Calculated properties

formula & symmetry & case & method & remark & result \\
\hline
InGaZnO$_4$ in a low-density amorphous state at 5.24 g/cm³ & - & O atom (bonded to 3 In; 3.69 Å from the defect) at interstitial H (charge +1; as a hydroxyl; nearest metals Zn at 2.5 Å, In at 2.7 Å, Zn at 3.0 Å, Zn at 3.1 Å and Ga at 3.4 Å) & LAK on r²SCAN geometries & such values missed their lab check; a learned potential made the glass; includes a lasting rearrangement of the glass & quadrupole coupling C_Q of ¹⁷O 5.43 MHz \\
H-decorated B_Si near the interface of SiO$_2$ on Si(001), interface model 3 & - & z = 1.8 Å into Si, with z = 0 at interface 1 & r²SCAN & one site in one model; the passivant doesn't stay bonded at the defect; its depth differs with its charge; this method missed its lab check & Si-H bond length (charge state 0) 1.462 Å; harmonic Si-H stretch wavenumber (charge state 0) 2330 cm-1; anharmonic Si-H stretch wavenumber (charge state 0) 2267 cm-1; harmonic Si-D stretch wavenumber (charge state 0) 1676 cm-1; anharmonic Si-D stretch wavenumber (charge state 0) 1644 cm-1 \\
activated complex in the gas-phase protolytic reaction between GaH$_2$(C$_2$H$_5$) and H$_2$ that yields GaH$_3$ and C$_2$H$_6$ & - & singlet reaction channel & ωB97X-D3(BJ) & - & Ga-C distance (breaking bond) 2.19 Å; Ga-C Mayer bond order (breaking bond) 0.60; H-H distance (breaking bond) 1.07 Å; H-H Mayer bond order (breaking bond) 0.39; Ga-H distance (forming bond) 1.77 Å; Ga-H Mayer bond order (forming bond) 0.48 \\
sphalerite-type cadmium(II) telluride & - & $\mathrm{Pd_{Cd}}$ center, total spin moment of 2 μB in the 0 charge state and 1 μB in the -1 charge state & DD-r²SCAN & - & transition level above valence band (0/-1) 0.92 eV; transition level below conduction band (0/-1) 0.88 eV \\
a single Ge adatom on Ni(100) & - & - & transition-state theory on RPBE & the same calculation in r2SCAN+rVV10 missed its lab check on barriers; the prefactor is assumed, and may be tenfold off & rate per path of exchange with a surface atom (25 °C) 0.00071 s⁻¹; rate per path of exchange with a surface atom (100 °C) 1.0 s⁻¹; rate per path of exchange with a surface atom (250 °C) 4000 s⁻¹; rate per path of exchange with a surface atom (400 °C) 390000 s⁻¹ \\
molybdenum monophosphide & P$\bar{6}$m2 & Cl diffusing interstitially, via a kick-out step in which Cl replaces a lattice P atom & r²SCAN & not checked against measurements; the small cell strains the saddle, raising its energy; reaching this path from the most stable site may cost more & migration barrier for diffusion along [001] (without zero-point energy) 2.64 eV; migration barrier for diffusion along [001] (with zero-point energy) 2.62 eV \\
β-trisilicon tetranitride & P6$_3$/m & $\mathrm{Mg_{Si}}$-$\mathrm{H_{i}}$ associate, lowest-energy configuration for each charge state & DD-r²SCAN & the supercell may bias an open shell's anisotropy; not checked against measurements & lowest principal value of the elastic dipole (positive if it expands the crystal) (charge 0) 13.3 eV; middle principal value of the elastic dipole (positive if it expands the crystal) (charge 0) 16.2 eV; highest principal value of the elastic dipole (positive if it expands the crystal) (charge 0) 23.9 eV \\
reaction Ni(iPr-amd)2* → Ni(iPr-amd)* + iPr-amd* on Ni/Si-terminated NiSi(010) (axes b < a < c) & - & iPr-amd: N,N'-diisopropylacetamidinate & rev-vdW-DF2 & this method missed its lab check; the surface itself rearranges & activation barrier from the adsorbed reactant 0.29 eV \\
Pt growth on Pt(111) by thermal ALD, half-cycle A: Pt(CH2CHCH2)2, half-cycle B: (CH3)2NNH2 & - & doses: 10 Pa for 2 s then 100 Pa for 10 s, with 5 s purges & a mean-field microkinetic model on optB88-vdW//rev-vdW-DF2 (worse than guessing on published processes) & this model missed its lab check; the precursor already loosens a ligand as it lands; the model has no sink for the precursor's carbon, so any that stays limits growth; no growth of Pt, with solid C favoured; that may be false, as this functional puts deposition too far uphill; a gap in growth may be false, as a full layer can jam in the model & net Pt growth per cycle (200 °C) 0.0058 atoms/nm² \\
P on Si's site with added H near the interface of nitrided SiO2 on the polar faces of 4H-SiC & - & 3.3 Å from interface 1 into the 4H-SiC, Si-face (0001) 4H-SiC in contact with nitrided SiO$_2$ & r²SCAN & one site in one model; the passivant doesn't stay bonded at the defect; not checked against measurements & passivation reaction energy (negative if exothermic) exchanging atoms with H2 molecules (Fermi level at mid-gap of 4H-SiC) 1.30 eV \\
ditantalum carbide & P$\bar{3}$m1 & Au diffusion by exchange with a vacancy, substitutional on the Ta site, paired with V_Ta & optB86b-vdW on r²SCAN geometries & not checked against measurements & solute-vacancy binding energy (positive if they attract) 1.01 eV \\
amorphous 4:1:1 indium-gallium-zinc oxide & - & O atom (bonded to 4 In; 2.79 Å from the defect) at an O vacancy (charge 0; the missing O was bonded to 4 In; nearest metals In at 1.6 Å, In at 1.9 Å, In at 2.0 Å, In at 2.7 Å and In at 3.6 Å) & HSE06 on r²SCAN geometries & such values missed their lab check; a learned potential made the glass & quadrupole coupling C_Q of ¹⁷O -2.93 MHz \\
(101) surface of α-cristobalite SiO$_2$ with 4.9 Q³ silanols/nm² & - & band of the Hf-Cl stretch of Cl bonded to Hf (the higher in wavenumber of 2 such; one mode per cell) at the reacting site after the step Ge-O-H* + HfCl4 → Ge-O-HfCl3* + HCl (earlier: GeCl4 binds at O-H and loses Cl as HCl, then H2O replaces the grafted group's Cl with OH, releasing HCl (three times)), in-plane cell area of 1.6 nm² & PBEsol & not checked against measurements; the product may have lower forms; less sure, as it couples to atoms that were held; rough, from few k-points & infrared intensity (per cell, summed over both in-plane directions) 13 km/mol \\
α-Al2O3 & R-3c & Mg on Al's site next to Si on Al's site, charge +1, spin 1/2, about C1 symmetry, nucleus: Al with 6 O at 1.83 to 1.98 Å, 1.87 Å from the atom with the most spin & PBEsol on HSE06 geometries & the isotropic part lacks core polarization & isotropic ²⁷Al hyperfine coupling a -16.1 MHz; axial ²⁷Al hyperfine coupling b (A∥ = a + 2b) 0.42 MHz \\
amorphous 1:4:1 indium-gallium-zinc oxide & - & O atom (bonded to 1 In, 1 Ga and 1 Zn; 2.90 Å from the defect) at interstitial H (charge -1; as H on metal; nearest metals Ga at 1.7 Å, Zn at 1.9 Å, Ga at 2.5 Å, Ga at 2.6 Å and Ga at 3.2 Å) & HSE06 on r²SCAN geometries & such values missed their lab check; a learned potential made the glass; usually not the lowest form at this charge & quadrupole coupling C_Q of ¹⁷O 4.44 MHz \\
substitutionally Br-doped HfS$_2$ (P-3m1, 5.56% of S sites, 1.7×10²¹ cm⁻³) & - & ordered uncharged dopants in a bulk layered crystal, r2SCAN+rVV10-optimized lattice of the undoped material, spin-orbit effects ignored & LAK on r²SCAN+rVV10 geometries & not checked against measurements & Fermi level above the conduction band edge (undoped host with as many electrons in jellium) 0.179 eV \\